According to SCAN, tetragonal PtCu2In (P4/mmm, tetragonal) has a density of states within about 0.2 eV of the Fermi energy of 0.352 states/eV per atom and a Fermi velocity averaged over the Fermi surface of 7.555 10⁵ m/s.

According to r2SCAN+D3(BJ), trigonal Ag2Ga2S3Te (P3m1, trigonal) (constrained to the In2Ga2S3Te lattice) has a density of states within about 0.2 eV of the Fermi energy of 0.393 states/eV per atom.

According to LDA, CaAg2Sn (P4/mmm) has a density of states within about 0.2 eV of the Fermi energy of 0.414 states/eV per atom.

According to SOGGA11, rhombohedral In2Ga2N3Sb (R3m, rhombohedral) (at a pressure of 4 GPa) has a density of states within about 0.2 eV of the Fermi energy of 0.166 states/eV per atom.